First-principles data

| formula | system | theory | remark | integrated spin magnetization in the atom's Voronoi volume [electrons] |
|---|---|---|---|---|
| ferroelectric orthorhombic HfO2 | F_O-Ti_Hf, charge 0, spin 1/2, on the O site with 3 Hf at a mean 2.10 Å, about C1 symmetry, nucleus: F with 1 Ti at 2.15 Å and 2 Hf at 2.26 to 2.27 Å, part of the defect, 2.15 Å from the atom with the most spin | PBEsol on HSE06 geometries | the electron may be partly the host's own | 0.017 |